First-principles data

DFT-PBEsol gives a Sb atom occupying a Zn lattice site (site 2 of 2) in CdZnTe2 (cadmium zinc telluride) [P1] (1 in 8) a substitution energy of 2.28 eV.
PBE+D3(BJ) gives the (110) face of Mg-Li-Bi compound MgLiBi [F-43m] (4.6 Å film) (remark: doubtful: the cells may differ in a second way, such as a distortion that only some of them made, so their differences needn't come from the stated change) an electron affinity of 3.12 eV.
DFT-PBE gives Al2Ga2PAs3 [R3m] a theoretical widest gap near the Fermi level of 1.322 eV and a theoretical gap between filled and empty levels of 1.322 eV.
PBE+D3(BJ) predicts that MgCdZn3Se5 [R3m] has a theoretical band gap of 1.00 eV.
DFT (LDA) gives Al5InGa2N8 (aluminum indium gallium nitride) [Cm] a mean electron mass of 0.26 electron masses.
DFT (LDA) predicts that the (110) zinc blende InSb surface (9.2 Å film) has an electron affinity of 3.92 eV. When it is measured, the electron affinity is 4.59 eV (single crystal, (110) face, photoelectric threshold minus gap).
DFT-PBE predicts that the (110) face of MoB4 (molybdenum boride) [Immm] (7.6 Å film) (remark: doubtful: it includes the strain energy of another functional's geometry) has a surface energy of 1.99 J/m².
DFT (LDA) gives MnFeO3 (manganese iron oxide) [R3c] (remark: not the ground state) a net moment of 0.00 μB per atom.